- amorphous indium gallium zinc oxide with an atomic ratio of In:Ga:Zn = 4:2:3, O atom (neighbours Ga at 1.82 Å (which has 4 O), In at 2.06 Å (5 O), Zn at 2.11 Å (5 O)), melt-quench model no. 6, without defects, 1 eV smearing, energy calibration from the experimental ZnO peak position: r²SCAN with a full core hole (remark: not checked against measurements; a learned potential made the glass) O K-edge XAS peak cross-section (1st of 4 peaks) 0.85 Mb, σ_peak (O K-edge, 2nd of 4 peaks) 0.81 Mb, O K-edge XANES peak cross-section (peak 3 of 4) 0.77 Mb, O K-edge absorption cross section at the 4th of 4 peaks 0.46 Mb
- amorphous Ga-Zn mixed oxide with a molar Ga-to-Zn ratio of 2:1, O atom (of those within 4 Å) whose 1s level changes most at interstitial H (charge -1): HSE06 ΔSCF on r²SCAN geometries (remark: not checked against measurements; a learned potential made the glass; some sites include a lasting rearrangement of the glass; most sites probably have a lower form) 1σ scatter in ΔE_B(O 1s) over 32 sites 0.45 eV